Simulation summary

| Compound | Symmetry | Case | Method | Result |
|---|---|---|---|---|
| Ti4BiN2S | P-6m2, no. 187 | Zr substitutional on Ti (Zr_Ti) (site 1 of 2), on 1 of 16 sublattice sites | r2SCAN | DOS within ~0.4 eV of E_F 0.497 states/eV per atom |
| FeBi2O6 | P42/mnm | Sb substituting for Bi, 1 in 8 | WC | DOS within ~0.4 eV of E_F 0.356 states/eV per atom; spin polarisation near the Fermi level 0.84 %; cell spin magnetic moment 9.812 Bohr magnetons; largest local magnetic moment (spin contribution) 2.670 Bohr magnetons |
| In5Al2N3As4 | R3m, no. 160 | - | PET-OMat-S (machine-learned potential) | arithmetic mean of the Voigt and Reuss shear moduli 31.45 GPa; Young's modulus (Voigt–Reuss–Hill average) 82.18 GPa; elastic stiffness constant C11 113.9 GPa; elastic stiffness constant C12 47.21 GPa; elastic stiffness constant C13 43.31 GPa; elastic stiffness constant C33 144.7 GPa |
| Cd2HgS2Te | I-4m2, no. 119 | - | HSE06 | cell volume per atom 29 Å³/atom |